Calculated properties

Crystal; Space group; System; Functional; Remark; Result
the reaction Si3H8* → SiH3SiHSiH3* + H* on Si-terminated CoSi2(111) precovered with 2.7 Me-amd per nm²; -; 1.49 nm² cell, Me-amd: N,N'-dimethylacetamidinate; harmonic transition-state theory on RPBE//rev-vdW-DF2; "the layer has a lower arrangement that the search missed; the surface itself rearranges; the layer rearranges into a higher form than its reference, and a lower one may exist"; log10 of the reaction probability per collision from the gas (300 °C, if the layer doesn't block it) -18.1
monoclinic-phase HfO2(010) capacitor with Mo(110) electrodes and 5.6 excess O atoms per nm²; -; "O atom (bonded to 3 Hf at 2.07 to 2.13 Å; 2.3 Å from the defect's centre; 3.7 Å into the monoclinic HfO2(010) from the electrode's outer plane) at an O vacancy (1.7 Å into the monoclinic HfO2(010) from the electrode's outer plane) in a stack"; PBEsol ΔSCF on r²SCAN geometries; "atoms' shifts narrowly missed their lab check; one small model of the interface; the shift's zero is unsure by a few tenths of an eV"; "core-level O 1s binding-energy shift (relative to the mean line 3 to 5.5 Å from the metal in the monoclinic HfO2(010) without the defect) -0.13 eV; initial-state part of the O 1s shift (relative to the mean line 3 to 5.5 Å from the metal in the monoclinic HfO2(010) without the defect) 0.11 eV; final-state (screening) part of the O 1s shift (relative to the mean line 3 to 5.5 Å from the metal in the monoclinic HfO2(010) without the defect) -0.24 eV"
amorphous In-Ga-Zn oxide (In:Ga:Zn = 1:2:1); -; In atom (bonded to 6 O at 2.18 to 2.39 Å), defect-free, quenched sample 8; r²SCAN with semicore states; "such values missed their lab check, which had only other elements; a learned potential made the glass; the sign means little, as η is near 1"; quadrupole coupling C_Q of ¹¹⁵In 158 MHz
low-k organosilicate glass (SiCOH) with a 1:1 CH3:Si ratio (Si22C22O33H66 supercell); -; reaction Si-O + H2S → Si-SH + H-O of one molecule with one Si-O bond, at one 1.62 Å bond picked as typical, with the attacked Si bonded to 3 O and 1 C, and the leaving O to 2 Si at an angle of 148° to the bond; r²SCAN+rVV10; "the glass is a bond-switching model; rough, as the saddle's unstable mode wasn't resolved"; zero-point correction to the transition-state energy (relative to the free gas and the empty glass) 0.11 eV
Mo; Im-3m; cleavage through a sheet of Cd on Mo sites in the (100) plane, 2.52 Cd per nm² or 1 per 4 primitive cells of the plane, neutral cell, cut between atomic planes 1.58 Å apart; r²SCAN+rVV10 on r²SCAN geometries; "not checked against measurements; r2SCAN probably overstates the clean faces' magnetism"; relaxed work of separation (both faces together) 6.25 J/m²
Cl substituting for O in amorphous Al2O3 sandwiched between Ru(0001) electrodes; -; 8.4 Å from the electrode's outer plane at interface 1, in the amorphous Al2O3, at a site bonded to 3 Al, 10.5×10¹³ per cm²; LAK; "one site in one model; includes another atom's leaving its site; includes a wider rearrangement of the stack; a lone defect's would differ; not checked against measurements"; formation energy at the electrode's Fermi level (against Cl2 molecules and O2 molecules) 1.46 eV
bare Ru(0001); -; "band of the rock of CH3 bonded to C (the 2nd highest in wavenumber of 5 such; 2 modes per cell) at the reacting site after the step SiH3(NiPr2) → SiH3* + NiPr2*, 1.0 nm² cell"; r²SCAN+rVV10; "such values missed their lab check in r2SCAN+rVV10; the product may have lower forms"; harmonic wavenumber (intensity-weighted mean) 1132 cm-1
alpha-Al2O3; -; O–Ge complex (O_i–Ge_Al), in its lowest form at each charge; DFT-r2SCAN; "the pair may not be bound; not checked against measurements"; "transition level above valence band (+1/-1) 2.88 eV; pressure coefficient of the transition level's height above the valence band (+1/-1) 3 meV/GPa; pressure coefficient of the transition level's depth below the conduction band (+1/-1) 47 meV/GPa"
hydroxylated monoclinic HfO2(-111) with 2.3 terminal OH, 2.3 bridging OH and 2.3 H2O per nm²; -; reaction O-H* + ZrCp(NMe2)3 → O-Zr(C5H5)(NMe2)2* + HNMe2 (first ligand exchange), 1.31 nm² cell; rev-vdW-DF2//r²SCAN+rVV10; r2SCAN+rVV10 missed its lab check on barriers; "activation barrier (from the adsorbed state) 0.20 eV; transition-state energy (relative to the separated reactants) -0.68 eV; reverse barrier (from the adsorbed products) 0.31 eV"
amorphous SiO2 with 4.1 F/nm²; -; "etch step (*O)2SiF2 + CF3(g) → (*O)SiF2• + *OCF3 (CF3• breaking the Si-O back bond, from the O side; once the site has reacted with 1 HF), at a site where one Si atom starts bonded to F at 1.56, F at 1.57, O at 1.60, O at 1.60 Å, 1.45 nm² cell"; ωB97M-V//r²SCAN+rVV10 with a CCSD(T) cluster correction; "not checked against measurements; a structure isn't fully relaxed; one patch of a glass that a learned potential made; one site of one small amorphous model; the surface is metastable, as it has a lower form"; "adsorption energy before reaction (negative if bound) -0.30 eV; reaction energy (from the separated reactants to the product) 1.06 eV"
amorphous In-Ga oxide (In:Ga = 1:2); -; "O atom (bonded to 1 In and 2 Ga; 2.94 Å from the defect) at an O vacancy holding one H (charge -1; as H on metal; the missing O was bonded to 1 In and 2 Ga; nearest metals Ga at 1.5 Å, In at 1.6 Å, Ga at 2.3 Å, Ga at 3.3 Å and In at 3.4 Å)"; LAK on r²SCAN geometries; "such values missed their lab check; a learned potential made the glass; metals trap two of the electrons, and in HSE06 such forms are almost never as stable as charge +1"; quadrupole coupling C_Q of ¹⁷O 5.26 MHz
zinc-blende ZnS(110) with 1 ML of H2S (one per surface Zn), one-third dissociated into SH and H; -; band of the bend of SH bonded to Zn (one mode per cell) at the reacting site before the step S-H* + MoO2Cl2 → S-MoO2Cl* + HCl, 1.2 nm² cell; r²SCAN+rVV10; -; "harmonic wavenumber 575 cm-1; harmonic wavenumber with D in place of H 417 cm-1"
gas-phase proton-transfer reaction Pt(CH3)(OH)(CO)2 + H2O → Pt(OH)2(CO)2 + CH4; -; -; ωB97X-D3(BJ); -; "activation entropy at 298 K and 1 bar (from separated reactants, singlet path) -148.0 J/(mol K); zero-point contribution to the activation enthalpy (from separated reactants, singlet path) -5.5 kJ/mol"
Mo3Si; Pm-3n; dissolved Mn, rich limits set by the pure elements or spontaneous vacancies, ignoring other compounds; DFT-r2SCAN; not checked against measurements; "equilibrium activation energy of diffusion as an interstitial, from its most stable site (Mo-rich) 6.38 eV; equilibrium activation energy of diffusion as an interstitial, from its most stable site (Si-rich) 6.31 eV"
a-In–Ga–Zn–O with cation ratio In:Ga:Zn = 2:1:2; -; "O atom (bonded to 2 Ga and 1 Zn; 1.76 Å from the defect) at an O vacancy holding two H (charge +2; as one H on metal and a hydroxyl; the missing O was bonded to 1 In, 1 Ga and 1 Zn; nearest metals Ga at 1.7 Å, In at 2.3 Å, Zn at 2.4 Å, In at 3.3 Å and Zn at 3.4 Å)"; DFT-r2SCAN; "not checked against measurements; a learned potential made the glass; without the cell's charged background, about 0.2 eV higher per unit of positive charge; with the core hole its sign may differ"; "initial-state O 1s binding-energy shift (relative to its element's mean in the defect-free film) 0.59 eV; initial-state O 1s binding-energy shift (relative to the same atom without the defect) 0.18 eV"
amorphous In-Ga-Zn oxide (In:Ga:Zn = 1:3:6); -; "Zn atom (with a share of the trapped electrons; neighbours O at 2.00, 2.06 and 2.12 Å; nearest metal Ga at 2.55 Å; 2.35 Å from the defect) at interstitial H (charge -1; as a hydroxyl; nearest metals Ga at 2.3 Å, Zn at 2.3 Å, Zn at 2.6 Å, Zn at 2.7 Å and Zn at 2.8 Å)"; DFT-r2SCAN; "a learned potential made the glass; metals trap two of the electrons, and in HSE06 such forms are almost never as stable as charge +1"; gain of s electrons in the atom's sphere (relative to the same atom without the defect) 0.07
clean Si(001)-2×1; -; gain peak (mostly the Si-H stretch of SiH bonded to three Si) in the infrared difference spectrum (after less before, reacting groups only, field normal to the surface, 20 cm-1 line width) of the step GeH3CH3(g) → GeH2CH3* + H* (at the two atoms of one dimer (bare Si and bare Si)), 2.4 nm² cell; r²SCAN+rVV10; the product may have lower forms; harmonic wavenumber 2157 cm-1
amorphous In-Zn-O with In:Zn = 5:1; -; Zn atom (bonded to 5 O at 1.97 to 2.24 Å), defect-free, quenched sample 7; LAK on r²SCAN geometries; "such values missed their lab check; a learned potential made the glass"; quadrupole coupling C_Q of ⁶⁷Zn -18.0 MHz
bare Cu(111); -; "N atom (bonded to 2 C and As; one of 2 alike) of intact adsorbed As(NMe2)3, coverage 1.14 per nm²"; r²SCAN ΔSCF on r²SCAN+rVV10 geometries; "its lab check passed, but had no case like this; the hole is probably overscreened in this small cell"; core-level N 1s binding energy (from the Fermi level, calibrated to one measured line) 398.94 eV
4H-SiC (P63mc) with Tl on 2.78% of the C sites (1.3×10²¹ cm⁻³); -; periodic array of neutral dopants, site beside 4 Si (hexagonal), at the undoped r2SCAN lattice, site symmetry 3m, no spin-orbit coupling; HSE06 on r²SCAN geometries; "not checked against measurements; another form is close in energy, and other methods may prefer it"; "shift of the valence band edge on doping (aligned at the host's cores) -0.186 eV; spectral weight kept by the valence band edge 81 %; share of the valence band edge on Tl 0.6 %; spin splitting of the valence band edge (minority minus majority) 0.012 eV; shift of the conduction band edge on doping (aligned at the host's cores) 0.015 eV; spectral weight kept by the conduction band edge 87 %"
amorphous Ga-Zn oxide (Ga:Zn = 2:1); -; "O atom (bonded to 2 Ga and 1 Zn; 2.94 Å from the defect) at interstitial H (charge -1; as a hydroxyl; nearest metals Ga at 2.4 Å, Zn at 2.5 Å, Ga at 2.7 Å, Zn at 2.8 Å and Ga at 2.9 Å)"; DFT-r2SCAN; "not checked against measurements; a learned potential made the glass; metals trap two of the electrons; includes a lasting rearrangement of the glass; without the cell's charged background, about 0.2 eV higher per unit of positive charge; with the core hole its sign may differ"; "initial-state O 1s binding-energy shift (relative to its element's mean in the defect-free film) -0.35 eV; initial-state O 1s binding-energy shift (relative to the same atom without the defect) -0.11 eV"
(2×1)-reconstructed Si0.5Ge0.5(100) with each dimer atom capped by a single Cl; -; N atom (bonded to 2 C and Hf, and to Si of the surface) of intact adsorbed Hf(NMe2)4, coverage 0.82 per nm²; r²SCAN ΔSCF on r²SCAN+rVV10 geometries; "its lab check passed, but had no case like this; one random arrangement of the alloy; at best metastable, as a reacted form is lower"; core-level N 1s binding energy (from the vacuum level of the adsorbate-free surface, calibrated to one measured line) 404.66 eV
amorphous In-Zn-O with In:Zn = 1:1; -; "O atom (bonded to 1 In and 3 Zn; 3.48 Å from the defect) at an O vacancy (charge +2; the missing O was bonded to 2 In and 2 Zn; nearest metals In at 2.4 Å, In at 2.7 Å, Zn at 2.7 Å, Zn at 2.7 Å and Zn at 2.7 Å)"; HSE06 on r²SCAN geometries; "such values missed their lab check; a learned potential made the glass; the sign means little, as η is near 1"; quadrupole coupling C_Q of ¹⁷O 3.46 MHz
ordered Hf0.5Zr0.5O2; No. 7; vacancy–Ta complex (VO–TaHf), polar orthorhombic phase, Hf and Zr in alternate (001) planes, charge +1, on the O site with 2 Hf at 2.13 to 2.25 Å and 2 Zr at 2.13 to 2.26 Å; DFT-r2SCAN; such values missed their lab check; "initial-state O 1s binding-energy shift from the perfect crystal (one atom 3.0 Å from the defect's centre) 0.17 eV; initial-state O 1s binding-energy shift from the perfect crystal (one atom 3.1 Å from the defect's centre) 0.12 eV; initial-state O 1s binding-energy shift from the perfect crystal (one atom 3.2 Å from the defect's centre, the lower in value of 2 sorts there) 0.21 eV; initial-state O 1s binding-energy shift from the perfect crystal (one atom 3.2 Å from the defect's centre, the higher in value of 2 sorts there) 0.32 eV; initial-state O 1s binding-energy shift from the perfect crystal (one atom 3.5 Å from the defect's centre) 0.31 eV; initial-state O 1s binding-energy shift from the perfect crystal (one atom 4.3 Å from the defect's centre) 0.09 eV"
a-In–Ga–Zn–O with cation ratio In:Ga:Zn = 1:3:2; -; "O atom (bonded to 2 Ga and 1 Zn; 2.42 Å from the defect) at an O vacancy with one H 2.5 Å away (charge -1; as H on metal; the missing O was bonded to 2 In, 1 Ga and 1 Zn; the metals nearest to the vacant site are In at 1.8 Å, In at 1.9 Å, Ga at 2.3 Å, Zn at 2.5 Å and Zn at 3.7 Å)"; DFT-r2SCAN; "not checked against measurements; a learned potential made the glass; metals trap two of the electrons, and in HSE06 such forms are almost never as stable as charge +1; without the cell's charged background, about 0.2 eV higher per unit of positive charge; with the core hole its sign may differ"; "initial-state O 1s binding-energy shift (relative to its element's mean in the defect-free film) 0.21 eV; initial-state O 1s binding-energy shift (relative to the same atom without the defect) 0.49 eV"
amorphous Ga-Zn-O with Ga:Zn = 1:2; -; 24 Ga atoms, defect-free, quenched sample 6; r²SCAN with semicore states; "such values missed their lab check; a learned potential made the glass"; "mean size of the quadrupole coupling C_Q of ⁷¹Ga (over all) 17.2 MHz; mean size of the quadrupole coupling C_Q of ⁷¹Ga (over the 20 bonded to 4 O) 16.8 MHz; mean size of the quadrupole coupling C_Q of ⁷¹Ga (over the 4 bonded to 5 O) 18.9 MHz"
aqueous cleavage of the Ge-Ge bond of GeH3-GeH3 (a cluster model of germanium) by water (helped by NH3); -; 3 further explicit waters, etchant at 1 mol/L, direct path with no adduct; LC-ωPBE-D3(BJ)/SMD//B3LYP-D4; this method missed its lab check; "Gibbs energy of the reactant complex relative to the separated reactants (25 °C) 24.2 kJ/mol; Gibbs energy of the first transition state relative to the separated reactants (Ge-O forms, Ge-Ge breaks and H transfer, 25 °C) 134.9 kJ/mol; Gibbs energy of the intermediate relative to the separated reactants (with the bond broken and a new group on the center, 25 °C) 125.1 kJ/mol; Gibbs energy of the second transition state relative to the separated reactants (H transfer, 25 °C) 140.5 kJ/mol; Gibbs energy of the product complex relative to the separated reactants (25 °C) 40.6 kJ/mol"
gaseous MnCp(CO)(PF3); -; name: carbonyl(cyclopentadienyl)(trifluorophosphine)manganese; ωB97X-D3(BJ); a ground state's spin is unsure; "Hirshfeld spin population on the carbonyl ligand 0.08; Hirshfeld spin population on the trifluorophosphine ligand 0.04"
hexagonal TaN; No. 189; vacancy-mediated migration of Co, on Ta's site, paired with a vacancy of Ta; PBEsol on r²SCAN geometries; "not checked against measurements; a lower path may be missing; activation energies built on it missed their lab check"; "migration barrier (along [001]) 3.62 eV; top of the highest hop in which the guest moves (above the lowest guest-vacancy pair) 1.10 eV"
(2×1)-reconstructed Ge(100) surface with each dimer atom capped by a single H; -; etch step (*Ge)2(*GeH)GeBr + HBr(g) → (*Ge)2GeBr2 + *GeH2 (HBr breaking the Ge-Ge dimer bond), 1.28 nm² cell; HSE06-D3(BJ)//r²SCAN+rVV10 with a ωB97M-V cluster correction; r2SCAN+rVV10 missed its lab check on barriers; "activation barrier (from the adsorbed state) 1.53 eV; transition-state energy (relative to the separated reactants) 1.30 eV; reverse barrier 1.40 eV; overall barrier (largest rise from any state to a later one) 1.53 eV"
a-In–Ga–Zn–O with cation ratio In:Ga:Zn = 10:1:1; -; "H atom (neighbours In at 1.76 Å (which has 4 O), In at 2.25 Å (3 O); nearest O at 2.38 and 2.63 Å) at an O vacancy with one H 2.3 Å away (charge -1; as H on metal; the missing O was bonded to 3 In; the metals nearest to the vacant site are In at 1.5 Å, In at 1.9 Å, In at 2.3 Å, In at 3.1 Å and In at 3.5 Å)"; DFT-r2SCAN; "such values missed their lab check, which had only other elements; a learned potential made the glass; it may ionize in a larger cell; metals trap two of the electrons, and in HSE06 such forms are almost never as stable as charge +1"; "quadrupole coupling C_Q of ²H 0.049 MHz; field-gradient asymmetry η 0.19"
a-In–Ga–Zn–O with cation ratio In:Ga:Zn = 1:4:1; -; "O atom (bonded to 3 Ga and 1 Zn; 2.61 Å from the defect) at an O vacancy holding two H (charge +2; as one H on metal and a hydroxyl; the missing O was bonded to 1 In, 1 Ga and 2 Zn; nearest metals Zn at 1.9 Å, Zn at 2.0 Å, Ga at 2.2 Å, In at 2.4 Å and Ga at 3.5 Å)"; LAK on r²SCAN geometries; "such values missed their lab check; a learned potential made the glass; the structure isn't a minimum in HSE06"; quadrupole coupling C_Q of ¹⁷O -3.72 MHz